DFT results

According to GGA-PBEsol, a neutral Hf vacancy in TiHfCN (space group R3m, no. 160) (relative to the pure elements, supercell of 28 atoms) has an E_f of 5.79 eV. According to r²SCAN, a neutral P interstitial in AlIn3P4 (space group P-43m) (32-atom cell, from the pure elements) has an E_f of 3.03 eV. At the vdW-DF-C09 level, a neutral Ca vacancy (4-fold site) in Ca₂AuN (space group P2₁/m, no. 11) (relative to the pure elements, supercell of 32 atoms) (remark: doubtful: it includes the strain energy of another functional's geometry) shows an E_f of 5.08 eV. According to GGA-PBE, a neutral O vacancy (site 2 of 2) in tungstic oxide (WO₃) (space group Cmmm, no. 65) (+0.75% biaxial (110) strain, 32-atom supercell, W-rich conditions) (remark: doubtful: it includes the strain energy of another functional's geometry) has an E_f of -0.32 eV. According to r²SCAN, a neutral Te vacancy (next to 2 Al and 2 Cd) in AgCd₂AlTe₄ (space group Pmm2, no. 25) (relative to the pure elements, supercell of 32 atoms) has an E_f of 3.49 eV. At the PBE+D3(BJ) level, neutral antisite Ga on the Sb sublattice (site 2 of 2) in ordered GaAs₀.₆Sb₀.₄ (space group Cm, no. 8) (relative to the pure elements, supercell of 30 atoms) (remark: doubtful: it includes the strain energy of another functional's geometry) shows an E_f of 1.24 eV. At the GGA-PBE level, a neutral Sb-on-Zn antisite (site 5 of 6) in Li2Zn2GaSb (space group Pm) (36-atom cell, from the pure elements) shows an E_f of 0.70 eV. According to GGA-PBE, neutral O at an interstitial site in YbMg₂Bi₂ (space group P3̄m1, no. 164) (referenced to the elemental phases, 30 atoms per supercell, biaxial ε_∥ = -1.2% in (0001)) (remark: doubtful) has an E_f of -2.98 eV. At the GGA-PBE level, a neutral Au vacancy in sodium tetrafluoroaurate(III) (NaAuF₄) (space group I4/mcm, no. 140) (relative to the pure elements, supercell of 24 atoms) shows an E_f of 4.99 eV. At the PET-MAD-S 1.6 (machine-learned potential) level, a neutral Bi-on-In antisite (14-fold site) in In2Bi (space group P63/mmc) (36-atom cell, In-rich) shows an E_f of 0.26 eV. According to PBE+D3, a neutral S vacancy (site 2 of 6) in Cd₂HgS₃ (space group P3m1, no. 156) (relative to the pure elements, supercell of 36 atoms) (remark: doubtful: it includes the strain energy of another functional's geometry) has an E_f of 1.50 eV. According to PBE+D3(BJ), neutral F at an interstitial site in phosphorus(III) iodide (PI₃) (space group R3̄, no. 148) (32-atom simulation cell, I-rich chemical potentials) has an E_f of -1.89 eV.